compound, system, functional, remark, "shortest interfacial O-Zr bond, adsorbate O to substrate Zr [angstrom]", largest change in d(N–O) from the free to the adsorbed molecule [angstrom], largest change in N-N bond length on adsorption [angstrom]
"N2O on F-terminated monoclinic ZrO2(-111), 18.0 F per nm²", 0.75 intact molecules per nm², r2SCAN+rVV10, "the surface is metastable, as it has a lower form", 2.71, 0.012, -0.007